According to PBEsol, a step kink (step edge ∥ [1-10]) on the (110) surface of cubic Rh (Fm-3m, no. 225) (unreconstructed kinked (15 17 -3) surface with 10.1 Å terraces and a kink every 8.0 Å, mean over Rh sites with CN = 9 (r<sub>cut</sub> = 3.20 Å)) has an outward displacement from the bulk site (normal to the vicinal surface) of -0.06 Å, a mean change in its bond lengths from the bulk of -1.2 % and a centre of its occupied d states (relative to the Fermi level) of -2.67 eV. At the r2SCAN+rVV10 level, a shorted capacitor of polar (Pca21) Hf0.5Zr0.5O2 (001) between Mo(110) electrodes (8 cation planes thick, ordered alloy, bcc Mo strained to fit the film, abrupt single-domain model, polarization counted from cubic fluorite, polarized from bottom to top, with one added H atom between cation planes 5 and 6 from the bottom, one per 79 Å², neutral cell, planes counted from the interface that the polarization points away from) (remark: not checked against measurements) shows a defect-induced band shift relative to the Fermi level in cation plane 7 of -0.09 eV and a defect-induced band shift relative to the Fermi level in cation plane 8 of 0.02 eV. According to RPBE, Zn diffusion along the Σ5 (310)[001] symmetric tilt grain boundary in bcc Mo (remark: the same calculation in r2SCAN missed its lab check) has an energy of the substitutional Zn above the most stable state of Zn there of 0.00 eV and an energy of the Zn interstitial or interstitialcy above the most stable state of Zn there of 1.17 eV. At the r²SCAN level, Al<sub>Mg</sub>–H<sub>i</sub> in cubic MgO (Fm-3m, no. 225) (charge 0, Cs symmetry, atom: the defect's Al, with 6 O as neighbours) shows an on-site force constant (stiffest axis, with all other atoms held) of 28.4 eV/Å², an on-site force constant (middle axis, with all other atoms held) of 13.7 eV/Å² and an on-site force constant (softest axis, with all other atoms held) of 13.4 eV/Å². According to RPBE at r2SCAN's lattice, C<sub>As</sub>–V<sub>B</sub> in cubic BAs (F-43m, no. 216) (charge -1, C3v symmetry, local vibrational mode: the highest of 5, 2-fold degenerate) (remark: the ground state's spin is unsure; another spin is lower in r2SCAN) has a harmonic wavenumber (64-site cell, one k-point) of 900 cm-1. According to rev-vdW-DF2, adsorbed O on the stepped (10-15) face of Ru (O coverage 14.8 atoms/nm² (15 per cell), most weakly bound adatom at its most stable site, the rest staying adsorbed) has a largest displacement of a host atom (in the cell, from all its O atoms together) of 0.29 Å and a strain energy of the host lattice (in the cell, from all its O atoms together) of 2.30 eV. At the r2SCAN+rVV10 level, one C atom on freestanding graphene with a single-ring hole passivated by 6 H atoms, one on each rim atom (at the transition state for permeation) (remark: changing places with one of the sheet's atoms may be far easier) shows a net spin moment of 0.00 μB. At the HSE06 on r2SCAN geometries level, a Zn atom (bonded to 4 O and 1 H; to 5 O without the defect; 2.14 Å from the defect) at an O vacancy holding one H (charge +1; as H on metal; the missing O was bonded to 2 In and 2 Zn; nearest metals Zn at 2.2 Å, Zn at 2.3 Å, In at 2.3 Å, In at 2.6 Å and In at 3.0 Å) in amorphous In-Zn-O with In:Zn = 2:1 (remark: such values missed their lab check; a learned potential made the glass) shows a quadrupole coupling C_Q of ⁶⁷Zn of 18.8 MHz. At the HSE06 level, interstitial O near the interfaces of the ZrO<sub>2</sub>/SiO<sub>2</sub>/Si(001) structure (2.4 Å into the amorphous SiO2 from interface 3, the second interface of SiO2 with ZrO2, bonded to 2 Si at charge 0, bonded to 2 Si at charge -2) (remark: one site in one model) shows a net spin moment (charge state -2) of 0.00 μB, a length of the O atom's shortest bond, to Si (charge state -2) of 1.581 Å and an intrinsic atomic orbital (IAO) charge of the O atom (charge state -2) of -0.93 e. At the r²SCAN level, an extra C atom in amorphous Ru72B28 (in one cell, at the highest saddle of the easiest endless path, with nearby atoms Ru 1.92, Ru 1.96, Ru 2.01, Ru 2.03, Ru 2.05 Å away) (remark: a learned potential made the glass) shows a Bader charge of C of -0.71 e, a rough partial volume of C of 9.3 Å³ and a largest displacement of a host atom (one of Ru) of 0.61 Å. According to r²SCAN, interstitial Ni in α-Al2O3 (R-3c) (net spin 1 μB at charge +3 and 2 μB at charge +2) (remark: from an extrapolated curve; such values missed their lab check) has a relaxation energy (charge +3, from the geometry of charge +2) of 1.16 eV and a Huang Rhys factor (charge +3, from the geometry of charge +2) of 16. According to r²SCAN, Al<sub>Y</sub>–O<sub>i</sub> in cubic Y<sub>2</sub>O<sub>3</sub> (Ia-3, no. 206) (+2 charge state, on the yttrium site with 6 oxygen neighbors between 2.25 and 2.33 Å) (remark: such values missed their lab check, which had only other elements) has an initial-state Y 3d binding-energy shift from the perfect crystal (mean over 2 atoms 3.5 Å from the defect's centre) of 0.89 eV, an initial-state Y 3d binding-energy shift from the perfect crystal (mean over 2 atoms 3.6 Å from the defect's centre) of 0.39 eV, an initial-state Y 3d binding-energy shift from the perfect crystal (one atom 3.8 Å from the defect's centre, the lower in value of 2 sorts there) of 0.51 eV, an initial-state Y 3d binding-energy shift from the perfect crystal (mean over 2 atoms 3.8 Å from the defect's centre, the higher in value of 2 sorts there) of 0.61 eV, an initial-state Y 3d binding-energy shift from the perfect crystal (one atom 3.9 Å from the defect's centre) of 0.47 eV and an initial-state Y 3d binding-energy shift from the perfect crystal (one atom 4.2 Å from the defect's centre) of 0.65 eV. According to HSE06-D3(BJ)//r2SCAN+rVV10 with a ωB97M-V cluster correction, the etch step (*Ge)2(*GeH)Ge(OH) + H2O(g) → (*Ge)2Ge(OH)2 + *GeH2 (H2O breaking the Ge-Ge dimer bond) on Ge(100)-2×1 with the dangling bond of every dimer atom saturated by one H (simulation cell of 1.28 nm²) (remark: not checked against measurements) has an adsorption energy before reaction (negative if bound) of -0.46 eV and a reaction energy (from the separated reactants to the product) of -0.29 eV. According to r2SCAN-D4//ωB97X-D3(BJ), an intermediate in the gas-phase ligand-exchange reaction AlF<sub>3</sub> + BBr<sub>3</sub> → AlBrF<sub>2</sub> + BBr<sub>2</sub>F (S = 0, new bonds formed and old bonds not yet broken) (remark: not checked against measurements) has an enthalpy at 298 K relative to the separated reactants of -73.1 kJ/mol. At the transition-state theory on HSE06-D3(BJ)//r2SCAN+rVV10 with a ωB97M-V cluster correction level, the reaction O-H* + WF6 → O-WF5* + HF (first ligand exchange) on dried amorphous SiO2, with strained, exposed Si and 1.4 free OH per nm² (in-plane supercell area of 1.45 nm²) (remark: r2SCAN+rVV10 missed its lab check on barriers; may bind too strongly, as part of the slab is held; one patch of a glass that a learned potential made) shows a log10 of the rate constant of crossing the barrier in s⁻¹ (from the adsorbed state, 100 °C) of 0.8, a log10 of the rate constant of crossing the barrier in s⁻¹ (from the adsorbed state, 200 °C) of 3.1, a log10 of the rate constant of crossing the barrier in s⁻¹ (from the adsorbed state, 300 °C) of 4.6 and a log10 of the rate constant of crossing the barrier in s⁻¹ (from the adsorbed state, 400 °C) of 5.7. At the r2SCAN ΔSCF on r2SCAN+rVV10 geometries level, a Si atom (in SiH2; bonded to 2 H, and to 2 Pt of the surface) of the adsorbed product of the step SiH2Cl* → SiH2* + Cl* (earlier: SiH2Cl2 dissociates at its bond to Cl) on pristine Pt(111) (at a coverage of 0.94/nm²) (remark: not checked against measurements; the program warned about the relaxation's electronic state; the product may have lower forms) shows a core-level Si 2p3/2 binding-energy shift (relative to Si bonded to 2 H and 2 Cl in gaseous SiH2Cl2, after adding the adsorbate-free surface's work function) of -3.75 eV, an initial-state part of the Si 2p3/2 shift (relative to Si bonded to 2 H and 2 Cl in gaseous SiH2Cl2, after adding the adsorbate-free surface's work function) of -0.43 eV and a final-state (screening) part of the Si 2p3/2 shift (relative to Si bonded to 2 H and 2 Cl in gaseous SiH2Cl2, after adding the adsorbate-free surface's work function) of -3.32 eV. According to HSE06, the point defect W<sub>Zr</sub> in tetragonal ZrSiO<sub>4</sub> (I4<sub>1</sub>/amd, no. 141) (remark: spin-orbit coupling matters here, and is left out; less sure for a partly filled d or f shell; the carriers may be the host's own; a charge may not be stable; the host's gap may be too narrow) has a transition level above valence band (0/-1) of 5.31 eV and a transition level below conduction band (0/-1) of 1.14 eV. At the RPBE//rev-vdW-DF2 level, the reaction AlCl3* → AlCl2* + Cl* on Al/Cu-terminated η2-CuAl(001) (axes b < c < a) (remark: this method puts whole depositions too far uphill) shows a reaction energy (each species adsorbed separately) of 0.26 eV. According to r2SCAN on HSE06 geometries, Sr<sub>Hf</sub>–W<sub>Hf</sub> in monoclinic HfO<sub>2</sub> (P2<sub>1</sub>/c, no. 14) (charge +1, spin 1/2, about C1 symmetry, nucleus: Hf with 7 O at 2.04 to 2.27 Å, 3.89 Å from the atom with the most spin) (remark: this charge is never the stable one; the isotropic part lacks core polarization) has an isotropic ¹⁷⁷Hf hyperfine coupling a of 3.24 MHz and an axial ¹⁷⁷Hf hyperfine coupling b (A∥ = a + 2b) of 2.90 MHz. According to DD-PBE0 on HSE06 geometries, N on O's site next to N on O's site in rutile GeO2 (P42/mnm) (charge +1, spin 1/2, about C1 symmetry, nucleus: O with 3 Ge at 1.85 to 1.93 Å, 2.43 Å from the atom with the most spin) (remark: this charge is never the stable one) has an isotropic ¹⁷O hyperfine coupling a of -9.49 MHz, an axial ¹⁷O hyperfine coupling b (A∥ = a + 2b) of -4.38 MHz, a quadrupole coupling eQVzz/h of ¹⁷O of 7.62 MHz and a net spin on the atom (in its Voronoi cell) of 0.022 electrons. At the ωB97X-D3(BJ) level, the product complex of the gas-phase ligand exchange Ni(dmap)2 + AlH3 → NiH(dmap) + AlH2(dmap) (singlet; dmap: 1-dimethylamino-2-propoxide) (remark: spin-contaminated) shows a O-Al Mayer bond order (additional bond between the two reactants) of 0.65 and a total Hirshfeld charge on the first reactant's atoms of 0.05 e. At the HSE06 level, Zr<sub>Ga</sub>–O<sub>i</sub> in monoclinic Ga<sub>2</sub>O<sub>3</sub> (charge 0, spin 1/2, on the Ga site with 6 O at a mean 2.00 Å, about C1 symmetry, nucleus: O with 2 Ga at 1.86 to 1.92 Å, 1 O at 2.05 Å and 1 Zr at 2.06 Å, 2.05 Å from the atom with the most spin) (remark: this charge is never the stable one) shows an isotropic ¹⁷O hyperfine coupling a of -51.4 MHz, an axial ¹⁷O hyperfine coupling b (A∥ = a + 2b) of -46.3 MHz, a quadrupole coupling eQVzz/h of ¹⁷O of -2.48 MHz, a field-gradient asymmetry η of 0.39, a net spin on the atom (in its Voronoi cell) of 0.256 electrons and a net s spin on the atom (in its PAW sphere) of 0.008 electrons. According to r²SCAN, an In atom (bonded to 5 O; to 6 O without the defect; 2.28 Å from the defect) at an O vacancy (charge +2; the missing O was bonded to 2 In and 1 Ga; nearest metals Ga at 2.1 Å, In at 2.3 Å, In at 2.4 Å, In at 3.4 Å and In at 3.6 Å) in amorphous In-Ga-O with In:Ga = 2:1 (remark: such values missed their lab check, which had only other elements; a learned potential made the glass) has a quadrupole coupling C_Q of ¹¹⁵In of 111 MHz and a field-gradient asymmetry η of 0.10. According to r²SCAN, an O atom (bonded to 1 Ga and 3 Zn; 3.06 Å from the defect) at interstitial H (charge -1; as H on metal; nearest metals Zn at 1.6 Å, Ga at 2.9 Å, Zn at 3.0 Å, Zn at 3.2 Å and Ga at 3.4 Å) in amorphous Ga-Zn-O with Ga:Zn = 1:2 (remark: such values missed their lab check; a learned potential made the glass; usually not the lowest form at this charge) has a quadrupole coupling C_Q of ¹⁷O of 1.55 MHz and a field-gradient asymmetry η of 0.22.